First-principles data

VPt3S3Se5 (space group P3m1) by r2SCAN+D3(BJ) => electronic DOS in a window of about ±0.4 eV centered on the Fermi energy 0.261 states/eV per atom, electron spin polarization in an energy window around EF 63.36 %, maximum spin magnetic moment on a single atom 1.521 μ_B
NbIr2Co (space group Ama2), on the lattice of WIr2Co by SevenNet-0 (machine-learned potential) => polycrystalline shear modulus in the Voigt-Reuss-Hill approximation 60.55 GPa, Young's modulus (Voigt–Reuss–Hill average) 170.8 GPa, polycrystalline Poisson's ratio ν (Hill average) 0.410, longitudinal sound velocity vl (polycrystalline) 4.987 km s⁻¹, polycrystalline transverse sound velocity 1.945 km s⁻¹, Debye temperature from elastic constants 272.9 K
CuAu-type NiPt, applied [001]–[100] shear of +4.5% by r2SCAN+rVV10 => net magnetization 0.63 μB/atom [experiment: unstrained NiPt (disordered, Fm-3m): saturation moment per atom 0.25 μB (disordered, vibrating sample magnetometer)]
CoNi2Pd2 (space group I4/mmm, no. 139) by r2SCAN meta-GGA => electronic DOS in a window of about ±0.2 eV centered on the Fermi energy 1.090 states/eV per atom, electron spin polarization in an energy window around EF -68.71 %, maximum spin magnetic moment on a single atom 2.028 μ_B